DFT results

formula; symmetry; case; functional; remark; substitutional energy [eV]
tetragonal AgAlSe₂ (silver aluminum selenide); P4̄m2, No. 115; Ag-site Pb, sublattice concentration 1/8; SevenNet-0 (machine-learned potential); -; 0.01
cubic MoNi₅ intermetallic; F4̄3m, No. 216; Mo-site Ti, sublattice concentration 1/4; DFT-HSE06; doubtful: it includes the strain energy of another functional's geometry; -2.29
monoclinic ZrTi₅NbN₇ (zirconium titanium niobium nitride); Cm, No. 8; N-site Se (site 1 of 7), sublattice concentration 1/21; DFT-PBEsol; -; 4.26
perovskite ZnGeO₃; Pnma, No. 62; Zn-site Fe, sublattice concentration 1/8; DFT-r2SCAN; -; 0.82
beta-Y2Si2O7; C2/m; Cu substituting for Si, 1 in 6; DFT-HSE06; -; 11.31
orthorhombic WTiC₂ (tungsten titanium carbide); Pmm2, No. 25; Ti-site Ta, sublattice concentration 1/8; DFT (LDA); doubtful: it includes the strain energy of another functional's geometry; -0.23
hexagonal Hf₅Si₃ (hafnium silicide); P6₃/mcm, No. 193; Si-site Ge, sublattice concentration 1/18; vdW-DF3-opt1; doubtful: it includes the strain energy of another functional's geometry; 0.04
hexagonal Cu₃Sn intermetallic; P6₃/mmc, No. 194; Sn-site Y, sublattice concentration 1/6; DFT-r2SCAN; doubtful; -0.29
triclinic Cu₃Ag₃P₂S₈; P1, No. 1; Cu-site Co (site 2 of 3), sublattice concentration 1/6; DFT-HSE06; -; -0.17
tetragonal Sc₂RuZn₂ intermetallic; I4/mmm, No. 139; Zn-site Mg, sublattice concentration 1/10; DFT-r2SCAN; -; 0.27
trigonal ZrTa₅Al₂C₄ (zirconium tantalum aluminum carbide); P3̄m1, No. 164; Ta-site W (site 3 of 3), sublattice concentration 1/20; DFT-HSE06; -; 2.09
orthorhombic GeSi₉C₂; Pmm2, No. 25; Si-site Pb (site 2 of 9), sublattice concentration 1/36; DFT (LDA); doubtful: it includes the strain energy of another functional's geometry; 1.89
trigonal Y₃Se₂ (yttrium selenide); P3̄m1, No. 164; Se-site S, sublattice concentration 1/14; DFT-r2SCAN; -; -0.50
rhombohedral Ti₃AlC (titanium aluminum carbide); R3̄m, No. 166; C-site Br, sublattice concentration 1/7; DFT-r2SCAN; -; 5.11
orthorhombic BaSi₆ (barium silicide); Cmcm, No. 63; Si-site In (site 2 of 3), sublattice concentration 1/36; DFT (LDA); doubtful: it includes the strain energy of another functional's geometry; 0.36
tetragonal NbNi₂Si₂ (niobium nickel silicide); I4/mmm, No. 139; Ni-site Co, sublattice concentration 1/10; MACE-MPA-0 (machine-learned potential); -; 0.05
hexagonal Zr₄InN₃ (zirconium indium nitride); P6₃/mmc, No. 194; N-site P (site 2 of 2), sublattice concentration 1/18; DFT (LDA); doubtful: it includes the strain energy of another functional's geometry; 3.08
ZrPtSi; P63mc; Fe substituting for Pt, 1 in 12; DFT-r2SCAN; -; 1.71
In3Ga3AlSb7; Cm; Cd substituting for In (site 2 of 3), 1 in 9; BEEF-vdW; -; 0.40
Hf3AuN; R-3m; C substituting for N, 1 in 7; N12; doubtful: it includes the strain energy of another functional's geometry; 1.43
orthorhombic ZnCu₂GeS₂Te₂; Fmm2, No. 42; Ge-site Si, sublattice concentration 1/4; BEEF-vdW; doubtful: it includes the strain energy of another functional's geometry; -0.28
AgBSe2; -; Al substituting for B in a sheet, 1 in 8; DFT-HSE06; -; -1.80
In4P3Sb; Amm2; As substituting for Sb, 1 in 4; DFT-HSE06; doubtful: it includes the strain energy of another functional's geometry; -0.52
monoclinic Li₂CuO₂ (lithium copper oxide); C2/m, No. 12; O-site N, sublattice concentration 1/12; DFT-PBEsol; -; 3.65
TlTi₂C MAX phase; -; C-site Si, sublattice concentration 1/8; DFT-PBEsol; -; 2.88
triclinic SnGe₅SeTe₅; P1, No. 1; Sn-site Ga, sublattice concentration 1/4; DFT-HSE06; doubtful: it includes the strain energy of another functional's geometry; 0.37
monoclinic Ca₃HfZr₂N₆ (calcium hafnium zirconium nitride); C2/m, No. 12; N-site Ge (next to 3 Ca, 2 Hf and 1 Zr), sublattice concentration 1/18; PET-OMat-S (machine-learned potential); -; 5.84
Zr5Pb3Sb; P63/mcm; In substituting for Pb, 1 in 12; DFT (LDA); doubtful: it includes the strain energy of another functional's geometry; 0.02
B11 AgTi; -; Ti-site Zr, sublattice concentration 1/16; DFT-r2SCAN; -; 0.15
trigonal TiVMo₂N₄ (titanium vanadium molybdenum nitride); P3m1, No. 156; vanadium-site Sn, sublattice concentration 1/4; DFT-PBEsol; -; 5.64
rhombohedral Al₃Ga₂PAs₄; R3m, No. 160; Al-site Be (site 2 of 3), sublattice concentration 1/21; N12; doubtful: it includes the strain energy of another functional's geometry; 1.14
Heusler MnCo2Si; Fm-3m; Au substituting for Si, 1 in 8; BEEF-vdW; -; 2.75